Simulation summary

Formula & Space group & System & Functional & Remark & Result \\
\hline
Ti2AlC & P63/mmc & Hf migration by the vacancy mechanism, on Al's site, paired with a vacancy of Al & optB86b-vdW on r2SCAN geometries & the same calculation in r2SCAN missed its lab check; an upper bound; diffusion in real samples may be far faster & Q with thermal equilibrium vacancies (relative to bulk Al) 3.93 eV \\
HfO2 & Pca21 & Sr on Hf's site, net spin 2 μB at charge +2 and 1 μB at charge +1, in a metastable form at charge +1 & r2SCAN meta-GGA & the same atoms are lower as another defect; one charge would lose its carrier to a band; such energies were too low in their lab check & vertical emission energy for radiative capture of an electron by the defect in charge state +2 3.96 eV; vertical valence-band-to-defect transition energy, initial charge +2 0.98 eV \\
bare InAs(110) surface & - & reaction NH3(g) → NH2* + H* (dissociative adsorption; NH2 goes to the In atom and H to the As atom) at two bonded surface atoms (bare In and bare As), 1.57 nm² supercell & r2SCAN+rVV10 & - & change in activation energy on including ZPE, with the adsorbed state as the initial state -0.22 eV; zero-point energy correction to the transition-state energy relative to the separated reactants -0.12 eV; ΔZPE_ads before reaction 0.11 eV; ZPE contribution to the overall reaction energy, from the separated reactants to the product -0.08 eV \\
As-doped ZnTe (F-43m, 2.8×10²⁰ cm⁻³, 1.56% of Te sites substituted) & - & ordered neutral dopants, r2SCAN+rVV10 lattice parameters of the pristine host, spin-orbit coupling neglected & r2SCAN meta-GGA & the same calculation in HSE06 missed its lab check & calculated shift in bandgap energy from the undoped to the doped crystal (host-like band edges) -0.040 eV \\
an extra Ni atom in amorphous Al2SiO5 & - & charge -1, Fermi level at mid-gap, mean over cells' lowest sites & DD-PBE0 on r2SCAN geometries & not checked against measurements; a learned potential made the glass & solution energy relative to a free Ni atom 0.68 eV \\
HfZrO4 & Pc & Al on Hf's site next to W on Hf's site, polar orthorhombic phase, Hf and Zr in alternate (001) planes, charge +1 & r2SCAN meta-GGA & such values missed their lab check & initial-state O 1s core-level shift ΔE$_B$ with respect to the perfect crystal for the atom at 1.0 Å from the defect centre 0.19 eV; initial-state O 1s core-level shift ΔE$_B$ with respect to the perfect crystal for the atom at 1.6 Å from the defect centre 0.76 eV; initial-state O 1s ΔBE referenced to the defect-free host (1 atom, distance to defect center 2.4 Å, algebraic minimum over 2 nonequivalent sites at that distance) -0.23 eV; initial-state O 1s core-level shift (CLS, binding-energy scale) from pristine bulk for one atom in the shell 2.4 Å from the defect center, higher in value of the shell's 2 site classes 0.54 eV; initial-state O 1s core-level shift ΔE$_B$ with respect to the perfect crystal for the atom at 2.7 Å from the defect centre -0.06 eV; initial-state O 1s core-level shift ΔE$_B$ with respect to the perfect crystal for the atom at 2.8 Å from the defect centre -0.03 eV \\
Li/Y co-doped rocksalt ZnO with 8.33% Li and 8.33% Y on the cation sites & - & fully relaxed Zn$_{40}$Li$_4$Y$_4$O$_{48}$ supercell, one special quasi-random structure & r2SCAN+rVV10 & - & Bader charge of Zn (average) 1.32 e; Bader charge of Y (average) 2.16 e; Bader charge of Li (average) 0.90 e; Bader charge of O (average) -1.36 e \\
niobium arsenide & I4$_1$md, #109 & unsupported (100) film with a thickness of 0.69 nm, made, 4 layers of atoms, upper face decorated with ordered chlorine adatoms (2.4 nm⁻²), J ∥ [010], T = 300 K & RPBE on rescaled r2SCAN geometries & not checked against measurements; a slightly lower magnetic state may exist & ballistic conductance per unit width at E − E$_F$ = -0.2 eV 3.17 G₀/nm; ballistic conductance per unit width at E − E$_F$ = -0.1 eV 2.82 G₀/nm; ballistic conductance per unit width at E − E$_F$ = +0.1 eV 3.40 G₀/nm; ballistic conductance per unit width at E − E$_F$ = +0.2 eV 2.76 G₀/nm \\
aqueous cleavage of the Si-Si bond of SiH(OSiH3)2-SiH3 (a cluster model of silicon's native oxide) by F⁻ with NH4⁺ & - & 3 additional explicit water molecules, 1 M preassociated etchant, associative pathway & ωB97M-V/SMD//B3LYP-D4 & this method missed its lab check; B3LYP-D4 and ωB97M-V disagree, so the saddle may be misplaced & ΔG‡ at 25 °C (maximum rise in G from the reactants or any prior minimum) 55.5 kJ/mol; log10 of the Eyring rate constant per bond (s⁻¹) at 25 °C and 1 M preassociated etchant 3.1 \\
aqueous-phase oxidation of the Si-Si bond of SiH$_3$-SiH$_3$ (Si cluster model) by H$_2$O$_2$ & - & 1 explicit waters beyond the reactants, c(etchant) = 1 mol/L, one-step oxidation & PBE0-D3(BJ)/SMD//B3LYP-D4 & this method missed its lab check & relative Gibbs energy of the pre-reactive complex (25 °C, separated reactants as zero) 27.4 kJ/mol; ΔG$_{TS}$ relative to separated reactants, 2 Si-O bond formations, Si-Si scission and O-O scission, 25 °C 130.7 kJ/mol; G(product complex) − G(separated reactants) at 25 °C -454.5 kJ/mol \\
InGaZnO4 & P2/m & Tc on Ga's site, Ga and Zn ordered in rows, charge 0, spin 2, about Cs symmetry, nucleus: Tc with 5 O at 2.00 to 2.20 Å, part of the defect and with the most spin & r2SCAN on HSE06 geometries & transition-metal guests' couplings missed their lab check; the orbital term is left out, and may be large & isotropic ⁹⁹Tc hyperfine coupling a -224 MHz; ⁹⁹Tc dipolar hyperfine constant b (A∥ = a + 2b) -25.8 MHz \\
rutile GeO$_2$ (P42/mnm) with Nb at 6.25% of the Ge positions and a dopant density of 2.2 × 10²¹ /cm³ & - & periodic charge-neutral doping, pristine r2SCAN lattice constants, SOC not included & LAK on r2SCAN geometries & not checked against measurements & calculated ⟨E⟩ − E$_v$ of the majority-spin impurity band in the bandgap 2.43 eV; calculated bottom of the majority-spin impurity band in the band gap, measured from the valence band maximum 2.32 eV; calculated highest energy of the dopant-induced gap band in the majority spin channel with respect to the VBM 2.50 eV; occupied fraction of the impurity-derived majority-spin gap states 100 %; Nb character of the majority-spin in-gap impurity band 80 %; degree of localisation of the majority-spin in-gap impurity band on the atoms neighbouring Nb 5 % \\
zinc-blende GaAs & F-43m & interstitial Ta, charge +2, 3 unpaired electrons & HSE06 hybrid DFT & - & direction-independent on-site spring constant k of tantalum 9.3 eV/Å² \\
bare β-Si$_3$N$_4$ (0001) surface & - & surface Si atom (bonded to 3 N, and to Co of the adsorbate; 0.2 Å below the adsorbate-free surface's top heavy atom) beside intact adsorbed CoCp(CO)2, 0.67 nm⁻² coverage & HSE06 ΔSCF on r2SCAN+rVV10 geometries & its lab check passed, but had no case like this; the surface is metastable, as it has a lower form & Si 2p3/2 BE (vs. E$_{vac}$ of the adsorbate-free surface, one-point calibration to experiment) 106.71 eV; Si 2p3/2 core-level shift with respect to the substrate line -0.10 eV \\
amorphous indium gallium oxide with an atomic In:Ga ratio of 1:1 & - & Ga atom (bonded to 4 O; 3.12 Å from the defect) at interstitial H (charge -1; as a hydroxyl; nearest metals Ga at 2.6 Å, In at 2.6 Å, In at 2.6 Å, Ga at 3.1 Å and In at 3.2 Å) & LAK on r2SCAN geometries & such values missed their lab check; a learned potential made the glass; it may ionize in a larger cell; metals trap two of the electrons, and in HSE06 such forms are almost never as stable as charge +1; includes a lasting rearrangement of the glass & ⁷¹Ga NMR quadrupolar coupling parameter C_Q 18.5 MHz \\
rutile (titanium dioxide) & - & $\mathrm{Pt_{Ti}}$, charge +2, spin 1, about C1 symmetry, nucleus: Pt with 6 O at 1.91 to 1.97 Å, part of the defect, 1.91 Å from the atom with the most spin & HSE06 hybrid DFT & - & Voronoi atomic spin population ρ 0.455 electrons; PAW-sphere s spin population of the atom -0.001 electrons; p-orbital spin population in the atom's PAW sphere -0.001 electrons; d-orbital spin population in the atom's PAW sphere 0.453 electrons \\
gaseous YCl2(NHtBu) & - & name: (tert-butylamido)dichloroyttrium & CCSD(T)//ωB97X-D3(BJ) & not checked against measurements & vertical ionisation energy (VIE) 8.91 eV; first adiabatic ionization energy (cation relaxes to a rearranged structure) 8.11 eV; EA_v 0.89 eV; AEA 1.07 eV; first VDE of the corresponding monoanion 1.42 eV \\
thermal AB-cycle ALD of WSi2 (A = WBr5, B = Si3H8) on Si-terminated tetragonal WSi2(112) & - & doses: 10 Pa for 2 s then 100 Pa for 10 s, with 5 s purges & a mean-field microkinetic model on r2SCAN+rVV10//rev-vdW-DF2 (worse than guessing on published processes) & this model missed its lab check; growth from the precursor alone may be false; some by-products' volatility is assumed; saturation is unsure, as dense layers rebuild the surface; self-limited growth; the amount may depend on the film's assumed reach & net Si loading per cycle at T = 400 °C 5.5 atoms/nm²; net W loading per cycle at T = 400 °C 2.8 atoms/nm² \\
gaseous BH3(py) & - & name: trihydrido(pyridine)boron & binary-encounter-Bethe (BEB) theory on G0W0 levels//ωB97X-D3(BJ) & not checked against measurements & electron-impact TICS at 10 eV 0.0115 Å²; electron-impact TICS at 12 eV 0.732 Å²; electron-impact TICS at 15 eV 2.52 Å²; electron-impact TICS at 20 eV 6.00 Å²; electron-impact TICS at 30 eV 11.2 Å²; electron-impact TICS at 50 eV 15.4 Å² \\
4H-SiC & P63mc & Ge on Si's site next to vanadium (V, which isn't a vacancy) on Si's site, 4H polytype, charge 0, spin 1/2, on the hexagonal site of Si and the quasi-cubic site of Si, about Cs symmetry, nucleus: Si with 4 C at 1.86 to 1.89 Å, 3.13 Å from the atom with the most spin, mean of 2 alike & HSE06 hybrid DFT & the isotropic part lacks core polarization & A$_{iso}$(²⁹Si) -23.2 MHz; ²⁹Si anisotropic hyperfine parameter b (with A∥ = a + 2b) -1.62 MHz \\
Mo-O cleavage by aqueous HO$_2$⁻ (O-O bond preserved) in a MoO$_2$(OH)-OMoO$_2$OH cluster representing MoO$_3$ & - & 3 extra explicit H2O, [etchant] = 1 M, incoming ligand coordinates to the metal first & ωB97M-V/SMD//B3LYP-D4 & this method missed its lab check; includes the metal's uptake of water; the metal may hold too few waters; forms with a further bridge, which can be much lower, were left out & relative electronic energy of the pre-reactive complex (separated reactants set to zero) -163.9 kJ/mol; ΔE$_{el}$(INT1, bond intact, new non-aqua ligand on the metal) vs. separated reactants -166.1 kJ/mol; E$_{el}$(TS2, H transfer) − E$_{el}$(separated reactants) -139.8 kJ/mol; electronic energy of the second intermediate (bond intact, new non-water ligand on the metal) relative to separated reactants -180.8 kJ/mol; electronic energy of TS3 (Mo-O bond cleavage) relative to the separated reactants -130.6 kJ/mol \\
an extra In atom in amorphous La2O3 & - & charge +3, mean over cells' lowest sites & r2SCAN meta-GGA & a learned potential made the glass & Bader charge on the In atom 1.78 e; N↑ − N↓ 0.0 μB \\
baddeleyite (zirconia) & - & $\mathrm{Ni_{Zr}}$, net spin moment: 2 μB for charge 0, 1 μB for charge -1 & r2SCAN + one-dimensional multiphonon theory with HSE06 coupling & the same atoms are lower as another defect; the spin is unsure; the host also self-traps holes; from an extrapolated curve; near or past the s-wave limit, so it only shows fast capture; such values missed their lab check badly, and real capture can be far faster & direct multiphonon hole capture cross-section at 300 K, charge state -1 1.8e-14 cm² \\
amorphous indium zinc oxide with an atomic In:Zn ratio of 1:2 & - & O atom (bonded to 2 In and 2 Zn; 3.09 Å from the defect) at an O vacancy (charge +2; the missing O was bonded to 4 Zn; nearest metals Zn at 2.0 Å, Zn at 2.1 Å, Zn at 2.3 Å, Zn at 2.5 Å and Zn at 3.5 Å) & HSE06 on r2SCAN geometries & such values missed their lab check; a learned potential made the glass; includes a lasting rearrangement of the glass & C_Q (e²qQ/h) of ¹⁷O -2.60 MHz \\
dissociation of adsorbed HCOOH to adsorbed HCOO and H on Ru(0001) with 2.5 preadsorbed acetylacetonate ligands per nm² & - & 1.59 nm² cell, acac: acetylacetonate & optB88-vdW//rev-vdW-DF2 & the same calculation in rev-vdW-DF2 missed its lab check on clean surfaces' barriers; any barrier to entering the layer is left out & transition-state level on the energy profile, with the gas-phase reactant as zero -0.45 eV \\
otherwise bare GaSb(110) & - & reaction H* + H* → H2(g) (recombinative desorption) at two top atoms that face each other across a trough (Ga-H and Sb-H), 1.58 nm² supercell & r2SCAN+rVV10 & this method missed its lab check on barriers & activation energy E$_a$ 0.65 eV; energy barrier of the reverse surface reaction, from adsorbed products 1.08 eV \\
amorphous SiO$_2$ surface model (OH coverage = 4.1 nm⁻²) & - & band of the O-H stretch of hydrogen-bonded OH bonded to Si (one mode per cell) at the reacting site before the step O-H* + O-HfI3* → (O)2HfI2* + HI (earlier: HfI4 binds at O-H and loses I as HI), 1.5 nm² surface cell & r2SCAN+rVV10 & such values missed their lab check in r2SCAN+rVV10; one small patch, and a learned potential made the glass & harmonic frequency 3540 1/cm; harmonic wavenumber with deuterium substituted for hydrogen 2583 1/cm \\
Ti(HCl)Cp(NH)Cl2 adsorbed on N/Ti-terminated TiN(100) & - & - & optB88-vdW//rev-vdW-DF2 & the same calculation in rev-vdW-DF2 missed its lab check; a bond is so stretched that an adsorbate may be little more than its pieces; some starts fell apart, so it may be short-lived & formation energy referenced to solid Ti and gas-phase CH$_4$, HCl, NH$_3$ and H$_2$ -1.15 eV \\
reaction Ru(acac)* + H* → Ru* + Hacac* on Al/Ru-terminated RuAl(110) & - & Hacac: acetylacetone (enol), acac: acetylacetonate & RPBE//rev-vdW-DF2 & the saddle is only one stage's, and another may be higher; a much lower path may exist; DFT didn't follow the whole path & activation energy relative to the separately adsorbed reactants 2.02 eV \\
all-amorphous Al$_2$O$_3$-on-InGaZnO$_4$ stack & - & O vacancy with added 2 Cl (charge +2; 1.2 Å into the amorphous InGaZnO4 from the interface; nearest its centre are Cl at 1.0 Å, Cl at 2.0 Å and O at 2.0 Å) in a stack & PBEsol on HSE06 geometries & atoms' shifts narrowly missed their lab check; one small model of the interface; includes a wider rearrangement of the stack & initial-state O 1s binding energy shift due to the defect, for a single atom 2.0 Å from the defect centre 2.97 eV; initial-state Al 2p binding energy shift due to the defect, for a single atom 2.1 Å from the defect centre 1.26 eV; initial-state O 1s binding energy shift due to the defect, for a single atom 2.5 Å from the defect centre 0.58 eV; initial-state Ga 2p binding energy shift due to the defect, for a single atom 2.7 Å from the defect centre 0.39 eV; initial-state O 1s binding energy shift due to the defect, for a single atom 2.9 Å from the defect centre 0.57 eV; initial-state Zn 2p binding energy shift due to the defect, for a single atom 3.1 Å from the defect centre 0.83 eV \\
elementary step CHCCHCHCO* + * → CHCHCCH* + CO* on Ir(100) & - & - & harmonic transition-state theory on r2SCAN+rVV10//rev-vdW-DF2 & the same calculation in rev-vdW-DF2 missed its lab check on barriers & lg(k$_{fwd}$/s⁻¹) at 200 °C 10.4; lg(k$_{fwd}$/s⁻¹) at 300 °C 10.9; lg(k$_{fwd}$/s⁻¹) at 400 °C 11.2; log10(k$_{rev}$/s⁻¹) at 300 °C, per site at unit coverages 0.7 \\
reaction Al(CH3CH(CH2)CH3)2(iPr-amd)* → Al(CH3CH(CH2)CH3)(iPr-amd)* + CH3CH(CH2)CH3* on Al-terminated NiAl(100) & - & iPr-amd: N,N'-diisopropylacetamidinate & RPBE//rev-vdW-DF2 & the reactant is unbound in this method, so this means little & barrier height from the adsorbed reactant to the transition state 0.47 eV \\